DFT results

At the GGA-PBEsol level, Te incorporated on the S sublattice (Te$_{S}$) (site 2 of 2) in Cd$_5$OS$_4$ (I$\bar{4}$m2, no. 119) (1/12 substitution) (remark: doubtful: it relaxed to a cell whose proportions differ from the given one's by over 8%) shows a substitution energy of 0.9 eV.

At the r²SCAN level, Mg substituting for Bi in Bi4Si3O12 (I-43d) (1 in 8) shows a substitution energy of -0.8 eV.

At the optPBE-vdW level, S substituting for Se (next to 1 Bi and 5 Sb) in Bi2Sb4Se3Te6 (P1) (1 in 6) (remark: doubtful: it includes the strain energy of another functional's geometry) shows a substitution energy of -0.1 eV.

According to DFT-LDA, Mg incorporated on the Al sublattice (Mg$_{Al}$) (site 1 of 3) in GaAl$_3$Sb$_4$ (Cc, no. 9) (1/12 substitution) has a substitution energy of 0.5 eV.

At the HSE level, N incorporated on the C sublattice (N$_{C}$) in Sc$_4$CSn$_2$ (I4/mmm, no. 139) (1/5 substitution) (remark: doubtful: it includes the strain energy of another functional's geometry) shows a substitution energy of -1.9 eV.

At the vdW-DF2 level, O incorporated on the N sublattice (O$_{N}$) (site 3 of 4) in Sc$_7$AlN$_8$ (P2/m, no. 10) (1/16 substitution) (remark: doubtful: it includes the strain energy of another functional's geometry) shows a substitution energy of -3.4 eV.

According to GGA-PBEsol, Nb substituting for Hf in MgHfPt2Bi2 (Fdd2) (1 in 4) has a substitution energy of 1.6 eV.

At the PET-OMat-S (machine-learned potential) level, Hg incorporated on the In sublattice (Hg$_{In}$) (site 1 of 2) in In$_3$GaAl$_2$Sb$_6$ (P2, no. 3) (1/6 substitution) shows a substitution energy of 0.6 eV.